LAK on r2SCAN geometries run on amorphous InGaZnO4, O atom (bonded to 2 In and 1 Zn; 3.45 Å from the defect) at interstitial H (charge +1; as a hydroxyl; nearest metals In at 2.5 Å, In at 2.7 Å, In at 2.7 Å, Ga at 2.7 Å and Ga at 2.8 Å) (remark: such values missed their lab check; a learned potential made the glass) finished: quadrupole coupling C_Q of ¹⁷O = 5.17 MHz